Relaxed structures from a DFT study of interstitial C near the interface of Al2O3 on 4H-SiC(0001)

They can include metastable forms and reference structures, such as a clean host or a free molecule. Learned potentials proposed many of the starting structures, and made any amorphous part.

A periodic cell (Al100C151H8O162Si150, net moment 2 μB), relaxed in HSE06:
571
Lattice="10.6706 11.0892 0 -11.5242 11.0892 0 0.2194 0.2714 24.2736" pbc="T T T"
C -3.36 11.875 0.126
C 7.737 11.872 0.126
C -0.786 3.065 0.221
C -3.796 3.734 0.218
C -4.624 6.644 0.229
C 0.422 8.196 0.196
C -5.523 9.614 0.186
C 5.576 9.615 0.175
C -1.209 14.162 0.228
C -4.221 14.823 0.215
C -7.254 15.506 0.167
C 3.844 15.515 0.185
C -5.048 17.731 0.217
C 0 19.284 0.213
C -2.851 19.989 0.243
C 0.045 0.077 0.29
C -7.678 7.504 0.281
C 3.418 7.5 0.259
C -2.431 8.902 0.253
C -8.521 10.465 0.274
C 2.575 10.468 0.261
C -0.386 11.174 0.281
C -6.362 12.59 0.317
C 4.736 12.595 0.321
C 2.202 2.32 0.369
C 1.277 5.216 0.351
C -1.65 5.966 0.427
C 1.777 13.415 0.374
C 0.854 16.313 0.373
C -2.073 17.056 0.431
Si 4.727 6.168 0.747
Si -2.504 2.506 0.796
Si -6.369 6.18 0.773
Si 1.689 6.994 0.84
Si -4.214 8.389 0.795
Si 6.892 8.389 0.774
Si -5.051 11.341 0.808
Si 6.046 11.34 0.805
Si -2.928 13.599 0.795
Si -5.928 14.342 0.841
Si 0.447 1.826 0.884
Si -3.378 5.437 0.907
Si -7.188 9.198 0.907
Si 3.909 9.196 0.888
Si -10.234 9.886 0.887
Si 0.856 9.893 0.864
Si -2.108 10.671 0.857
Si 8.989 10.668 0.857
Si 0.021 12.919 0.887
Si 5.169 14.347 0.851
Si -3.802 16.526 0.902
Si 1.267 18.092 0.873
Si 2.624 4.039 0.995
Si -0.404 4.725 1.048
Si -1.195 7.689 0.985
Si -8.046 12.147 0.985
Si 3.052 12.148 0.984
Si 2.199 15.132 1.008
Si -1.62 18.777 0.992
Si -0.827 15.819 1.06
C -2.51 2.509 2.727
C -6.369 6.217 2.709
C 4.726 6.194 2.673
C 1.733 6.939 2.74
C -4.198 8.429 2.714
C 6.913 8.43 2.684
C 0.895 9.925 2.747
C -5.063 11.374 2.725
C 6.032 11.374 2.726
C -2.931 13.602 2.727
C -5.929 14.341 2.745
C 0.48 1.792 2.778
C 2.608 4.01 2.842
C -3.374 5.462 2.791
C -1.225 7.699 2.839
C -7.216 9.196 2.779
C 3.879 9.186 2.764
C -10.193 9.915 2.778
C -2.083 10.66 2.756
C 9.013 10.657 2.756
C -8.061 12.135 2.828
C 3.037 12.137 2.829
C 0.058 12.886 2.781
C 5.167 14.349 2.756
C -3.799 16.551 2.788
C 1.315 18.048 2.778
C -1.651 18.786 2.847
C -0.392 4.725 2.877
C 2.184 15.106 2.854
C -0.813 15.822 2.89
Si 5.201 7.909 3.291
Si 2.145 8.667 3.347
Si -1.239 1.292 3.395
Si -2.112 4.222 3.429
Si -5.088 4.988 3.391
Si 3.038 5.746 3.398
Si 0.046 6.462 3.447
Si -2.944 7.196 3.406
Si -5.918 7.94 3.358
Si -8.918 8.684 3.412
Si -0.804 9.434 3.415
Si 7.306 10.15 3.374
Si -3.787 10.153 3.376
Si -6.76 10.901 3.413
Si 4.335 10.9 3.407
Si -9.777 11.637 3.418
Si 1.321 11.637 3.416
Si -1.661 12.385 3.395
Si -4.638 13.104 3.362
Si 6.455 13.106 3.37
Si -7.619 13.866 3.431
Si 3.479 13.869 3.44
Si -2.535 15.316 3.434
Si -5.512 16.065 3.376
Si 2.613 16.842 3.418
Si -3.373 18.285 3.407
Si -1.234 20.522 3.42
Si 0.901 3.499 3.457
Si 0.477 14.593 3.465
Si -0.373 17.56 3.464
C 5.212 7.883 5.165
C 2.125 8.652 5.209
C -1.236 1.294 5.296
C 0.904 3.5 5.332
C -2.102 4.236 5.313
C -5.082 4.994 5.288
C 3.038 5.73 5.297
C 0.039 6.453 5.321
C -2.941 7.207 5.297
C -5.922 7.946 5.268
C -8.913 8.685 5.304
C -0.795 9.437 5.307
C -3.787 10.156 5.275
C 7.301 10.154 5.28
C -6.773 10.901 5.298
C 4.314 10.873 5.31
C -9.771 11.639 5.306
C 1.33 11.64 5.308
C -1.655 12.388 5.295
C -4.641 13.105 5.269
C 6.443 13.108 5.279
C -7.626 13.856 5.313
C 3.472 13.859 5.324
C 0.482 14.597 5.34
C -2.521 15.331 5.32
C -5.502 16.058 5.273
C 2.614 16.832 5.308
C -0.375 17.56 5.339
C -3.377 18.299 5.305
C -1.232 20.525 5.308
Si 3.877 9.073 5.677
Si 0.473 1.776 5.936
Si 2.614 4 5.934
Si -0.391 4.73 5.939
Si -3.373 5.485 5.921
Si -6.349 6.232 5.923
Si 4.758 6.196 5.901
Si 1.741 6.942 5.923
Si -1.231 7.707 5.924
Si -4.22 8.439 5.915
Si 6.854 8.44 5.916
Si -7.201 9.176 5.92
Si 0.923 9.912 5.927
Si -2.085 10.661 5.916
Si 9.004 10.66 5.923
Si -5.064 11.384 5.91
Si 6.028 11.381 5.928
Si -8.058 12.129 5.923
Si 3.033 12.13 5.941
Si 0.051 12.871 5.941
Si -2.947 13.607 5.925
Si 8.145 13.607 5.926
Si -5.911 14.339 5.913
Si 5.182 14.358 5.925
Si 2.191 15.105 5.94
Si -0.809 15.831 5.947
Si -3.803 16.571 5.923
Si 1.333 18.055 5.945
Si -1.667 18.798 5.929
Si 0.477 21.004 5.931
C 3.796 8.671 7.408
C 0.479 1.777 7.819
C 2.613 3.987 7.82
C -0.396 4.725 7.82
C -3.357 5.503 7.802
C 4.779 6.119 7.799
C 1.695 6.883 7.814
C -1.221 7.721 7.803
C -4.22 8.444 7.802
C 6.835 8.464 7.826
C -7.205 9.182 7.814
C 0.944 9.922 7.829
C -2.086 10.668 7.8
C 9.007 10.669 7.811
C -5.07 11.377 7.795
C 6.075 11.465 7.814
C -8.057 12.129 7.806
C 3.017 12.245 7.824
C 0.054 12.883 7.827
C -2.952 13.614 7.813
C 8.16 13.637 7.814
C -5.9 14.321 7.8
C 5.19 14.387 7.814
C 2.183 15.145 7.824
C -0.809 15.838 7.829
C -3.795 16.587 7.807
C 4.324 17.333 7.811
C 1.329 18.062 7.827
C -1.667 18.805 7.807
C 0.482 21.002 7.814
C 3.995 9.678 8.317
Si -0.811 3.01 8.435
Si -1.653 5.998 8.441
Si -4.634 6.724 8.45
Si 3.419 7.232 8.412
Si -2.515 8.941 8.435
Si 8.574 8.939 8.446
Si -0.378 11.144 8.436
Si -3.382 11.885 8.437
Si 7.75 11.93 8.447
Si -6.34 12.611 8.421
Si 4.756 12.669 8.445
Si -9.331 13.357 8.444
Si -1.246 14.105 8.437
Si -7.183 15.524 8.435
Si 3.903 15.613 8.441
Si -2.091 17.085 8.445
Si -0.799 22.227 8.436
Si -3.775 3.8 8.456
Si 1.299 5.187 8.458
Si 6.446 6.716 8.468
Si 0.49 8.185 8.46
Si -5.496 9.664 8.455
Si -8.485 10.416 8.45
Si 1.751 13.444 8.457
Si -4.213 14.87 8.452
Si 0.896 16.347 8.462
Si 3.038 18.554 8.453
Si 0.043 19.282 8.451
Si 5.755 9.808 8.618
Si 2.518 10.631 8.607
C -0.815 3.005 10.314
C -1.635 6.019 10.312
C -4.628 6.721 10.331
C 3.46 7.465 10.301
C -2.523 8.953 10.313
C 8.581 8.951 10.327
C -0.382 11.14 10.32
C -3.411 11.885 10.333
C 7.712 11.906 10.347
C -6.347 12.647 10.293
C 4.751 12.663 10.324
C -1.259 14.094 10.315
C -7.193 15.582 10.331
C 3.905 15.602 10.334
C -2.069 17.105 10.316
C 3.03 18.549 10.349
C 0.058 19.269 10.342
C -0.791 22.22 10.318
C 1.33 5.217 10.366
C 0.49 8.191 10.355
C -5.511 9.665 10.36
C -8.486 10.435 10.355
C -9.322 13.378 10.354
C 1.764 13.42 10.371
C -4.203 14.9 10.367
C 6.906 14.909 10.371
C 0.898 16.323 10.367
C -5.057 17.815 10.357
C 5.667 9.711 10.494
C 2.549 10.522 10.481
Si 0.479 1.775 10.899
Si 2.629 4.012 10.945
Si -0.407 4.742 10.944
Si 4.759 6.237 10.932
Si 3.882 9.222 10.909
Si -2.108 10.673 10.906
Si 9.007 10.674 10.911
Si 0.041 12.876 10.903
Si -2.973 13.606 10.896
Si 8.145 13.622 10.905
Si -5.899 14.362 10.918
Si 5.205 14.388 10.924
Si -0.836 15.831 10.942
Si 4.342 17.332 10.94
Si -3.308 5.565 11.031
Si 1.76 6.942 10.956
Si -1.239 7.739 10.96
Si -4.221 8.436 10.992
Si -7.218 9.179 10.954
Si 0.875 9.914 11
Si -5.123 11.392 10.976
Si 6.009 11.445 11.04
Si -8.032 12.165 10.956
Si 3.051 12.225 11.018
Si 2.2 15.134 10.955
Si -3.735 16.64 11.038
Si 1.327 18.033 10.967
Si -1.659 18.824 10.96
Si 0.483 20.984 10.952
Si 6.902 8.432 11.055
H 0.505 1.728 12.373
H 4.7 6.218 12.421
H 0.068 12.815 12.377
H 4.317 17.309 12.43
O -0.534 4.67 12.524
O 9.078 10.742 12.546
O -2.025 10.751 12.539
O -0.939 15.753 12.524
O 2.789 4.028 12.626
O 1.85 6.896 12.617
O -1.357 7.908 12.612
O -4.189 8.304 12.589
O 6.941 8.255 12.643
O -7.342 9.272 12.606
O 3.765 9.293 12.58
O 0.834 9.683 12.636
O -5.349 11.441 12.605
O -7.887 12.26 12.633
O -3.093 13.547 12.557
O 8.025 13.551 12.566
O -5.904 14.29 12.59
O 5.207 14.332 12.594
O 2.374 15.151 12.633
O 1.411 17.986 12.629
O -1.758 18.988 12.615
O 0.463 20.781 12.595
O -3.111 5.738 12.656
O 5.77 11.552 12.671
O 3.225 12.322 12.687
O -3.5 16.782 12.669
Al -2.993 7.435 13.548
Al -6.85 10.841 13.473
Al 4.24 10.849 13.474
Al -7.489 14.006 13.548
Al 3.643 14.058 13.562
Al -3.37 18.496 13.577
Al -1.728 4.079 13.669
Al 1.995 8.487 13.685
Al -0.939 9.436 13.694
Al 6.481 13.436 13.745
Al -2.167 15.195 13.653
Al 1.591 19.59 13.671
Al -1.345 20.528 13.688
Al -1.963 12.135 13.755
Al 9.15 12.131 13.761
Al -4.613 13.46 13.752
Al 2.562 5.42 13.934
Al 2.124 16.526 13.939
O -0.75 2.609 14.134
O -1.2 13.708 14.133
O -0.644 11.113 14.432
O 10.485 11.117 14.413
O -3.346 3.769 14.586
O -2.408 8.909 14.614
O -8.374 10.145 14.598
O 2.71 10.132 14.593
O -3.57 12.122 14.6
O 7.553 12.122 14.62
O -6.379 13.052 14.632
O -3.781 14.863 14.592
O -2.794 19.982 14.626
O 3.943 4.399 14.727
O 2.866 7.082 14.726
O 4.739 13.11 14.665
O 3.512 15.516 14.74
O 2.447 18.185 14.727
O 0.468 8.77 14.795
O 0.063 19.879 14.779
Al -10.006 11.039 14.886
Al 1.068 11.032 14.887
O 1.568 12.739 14.919
O -9.494 12.752 14.898
O 1.277 4.545 14.96
O 0.841 15.635 14.961
Al 0.716 2.793 15.066
O -1.317 5.205 15.058
O -5.955 10.486 15.143
O 5.131 10.512 15.142
Al 0.269 13.884 15.065
O -1.751 16.308 15.052
O -3.456 6.817 15.238
O -3.878 17.905 15.252
Al -3.128 5.135 15.717
Al -3.558 16.223 15.73
Al -4.412 11.188 15.78
Al 6.686 11.198 15.789
Al 0.151 5.482 15.982
Al -0.283 16.574 15.982
Al -7.28 9.623 16.068
Al 3.811 9.628 16.066
Al -2.948 8.381 16.219
Al -6.782 12.463 16.236
Al 4.318 12.474 16.244
Al -3.367 19.474 16.225
Al -7.078 15.48 16.416
Al 4.019 15.486 16.425
Al 2.84 7.167 16.484
Al 2.41 18.257 16.485
O -0.14 2.39 16.638
O 0.977 6.887 16.631
Al 0.372 8.615 16.618
O -10.517 10.678 16.633
O 0.571 10.665 16.636
O -0.583 13.486 16.644
O 0.544 17.983 16.617
Al -0.052 19.712 16.605
O -6.571 8.015 16.825
O 4.528 8.016 16.816
O -5.294 15.467 16.763
O 5.803 15.469 16.768
O -8.79 8.887 16.851
O 2.308 8.886 16.855
O -3.733 10.017 16.896
O 7.362 10.014 16.892
O -5.125 12.474 16.892
O 5.973 12.473 16.908
O -7.631 11.127 17.029
O 3.461 11.132 17.026
O -7.471 13.861 17.131
O 3.622 13.867 17.14
O -1.397 8.453 17.158
O -1.817 19.549 17.162
O -2.207 5.067 17.32
O 3.257 5.537 17.263
O -2.63 16.163 17.323
O 2.825 16.631 17.27
Al 0.232 0.95 17.577
O 0.351 4.699 17.637
Al -0.201 12.036 17.563
O -0.077 15.796 17.639
O -3.811 7.449 17.713
Al -4.68 14.037 17.697
Al 6.422 14.041 17.701
O -4.234 18.543 17.716
Al -1.059 3.568 17.751
Al -1.489 14.665 17.761
Al -9.179 10.441 17.863
Al 1.915 10.448 17.86
O -3 13.724 18.095
O 8.103 13.72 18.099
Al -5.472 7.784 18.203
Al 5.625 7.785 18.199
Al 1.884 5.166 18.411
Al -2.463 6.477 18.359
O -9.679 12.187 18.389
O 1.408 12.191 18.38
Al 1.454 16.258 18.416
Al -2.882 17.576 18.363
O -1.447 11.234 18.545
O 9.651 11.221 18.543
O 0.576 9.054 18.628
Al -8.241 13.197 18.573
Al 2.845 13.201 18.576
O 0.156 20.154 18.629
Al -3.97 10.314 18.682
Al 7.124 10.311 18.681
O -5.549 9.483 18.892
O 5.542 9.485 18.883
Al -1.203 9.059 18.981
Al -1.625 20.166 18.983
O -0.457 2.6 19.226
O 2.382 3.551 19.2
O -0.901 13.717 19.246
O 1.946 14.644 19.206
O -1.286 7.235 19.424
O -8.398 9.989 19.352
O 2.688 10.001 19.354
Al 8.72 12.545 19.401
Al -2.381 12.555 19.401
O 5.733 14.55 19.367
O -5.365 14.55 19.363
O -1.705 18.332 19.428
O -5.741 6.461 19.517
O 5.358 6.459 19.511
O -4.157 11.902 19.549
O -6.922 12.273 19.481
O 4.168 12.277 19.484
O -2.905 9.306 19.617
O 8.188 9.303 19.614
O 6.945 11.897 19.552
O 1.695 6.428 19.683
Al -6.788 10.465 19.678
Al 4.303 10.467 19.672
O 1.268 17.52 19.688
O -2.972 5.514 19.766
Al 1.781 8.414 19.835
O -3.393 16.608 19.766
Al 1.352 19.507 19.843
Al -4.628 5.118 19.948
Al -5.05 16.208 19.943
Al 1.017 2.826 20.108
Al 0.58 13.929 20.117
Al -5.608 13.138 20.455
Al 5.483 13.14 20.459
O -7.724 8.122 20.62
O 3.384 8.128 20.596
Al -1.676 6.286 20.926
Al -2.095 17.381 20.927
O -0.889 9.695 20.968
O 1.084 12.459 21.047
O -1.318 20.793 20.954
Al -6.672 6.887 21.063
Al 4.423 6.887 21.057
O -10.01 12.451 21.051
O 0.671 4.168 21.184
O -1.918 12.244 21.201
O 9.186 12.249 21.205
O 0.254 15.267 21.203
Al 1.496 5.8 21.422
Al -2.585 9.188 21.416
Al 8.52 9.188 21.41
O -6.591 10.32 21.442
O 4.511 10.321 21.435
Al 1.079 16.897 21.432
O 1.37 9.071 21.521
Al -0.381 11.356 21.493
Al 10.722 11.351 21.501
O 0.939 20.174 21.529
O 3.418 5.467 21.604
O -7.11 13.636 21.608
O 3.987 13.644 21.613
O 2.995 16.558 21.612
O -0.082 6.834 21.732
O -2.82 7.399 21.717
O -0.501 17.928 21.739
O -3.24 18.49 21.717
O -4.655 5.145 21.785
O 5.728 7.87 21.849
O -4.324 13.427 21.792
O 6.771 13.425 21.794
O -5.077 16.233 21.779
O -5.373 7.871 21.86
O -1.857 4.688 22.016
Al -8.073 9.324 22.049
Al 3.027 9.328 22.032
O -3.838 10.357 21.972
O 7.267 10.354 21.971
O -2.279 15.784 22.019
Al -8.543 12.522 22.134
Al 2.549 12.534 22.131
Al -3.273 12.029 22.384
Al 7.826 12.028 22.382
Al -3.446 3.953 22.525
Al -0.016 8.52 22.52
Al -5.352 9.59 22.495
Al 5.749 9.588 22.484
Al -3.869 15.045 22.521
Al -0.433 19.608 22.536
Al -4.215 6.782 22.575
Al -7.591 15.144 22.615
Al 3.51 15.152 22.628
Al -4.638 17.87 22.564
Al -0.264 4.199 22.731
Al -0.686 15.306 22.744
O -8.342 10.955 23.049
O 2.753 10.961 23.035
O -7.568 8.053 23.144
O 3.534 8.054 23.123
O -1.745 9.147 23.129
O -0.056 11.461 23.143
O -2.156 20.236 23.124
O 2.604 2.805 23.188
O 1.22 5.241 23.215
O -11.141 11.436 23.151
O 2.18 13.902 23.194
O 0.799 16.35 23.233
H -6.169 12.854 23.497
H 4.93 12.864 23.502
H -1.38 6.283 23.613
H -1.798 17.376 23.617
